Computed values

Compound & Symmetry & System & Method & Result & experimental value \\
\hline
indium antimonate (InSbO4) & No. 109 & - & r2SCAN & density 6.78 g/cm³; energy above competing phases 39 meV/atom; cohesive energy 4.40 eV/atom & InSbO4 (monoclinic): density 6.89 g/cm³ \\
BF6Tl & No. 62 & - & G₀W₀@r2SCAN & computed band gap by G0W0 6.29 eV & - \\
body-centered cubic gold & - & no spin & r2SCAN & energy of formation 0.02 eV/atom & - \\
Ba2Be12Hf5 & No. 166 & - & r2SCAN & computed band gap 0.00 eV & - \\